Simulation summary

Calculations on the (211) surface of Y2Mn2O7 (Fd-3m) (ending in half a plane of YMn over 2 O, from the bulk band edges) with r2SCAN+U yield an electron affinity of 4.54 eV.

Calculations on the (100) face of magnesium telluride (P4_2/mnm) (Mg termination above Te, from the bulk band edges) with r2SCAN+rVV10 yield an electron affinity of 3.34 eV.